Computed values

Compound, Symmetry, System, Functional, Result
BMoO3, "R-3c, #167", -, r2SCAN+U, net magnetization 0.00 Bohr magnetons per atom
iron vanadate (FeVO4), "C2/m, #12", (001) facet, r2SCAN+U, ionization potential 6.74 eV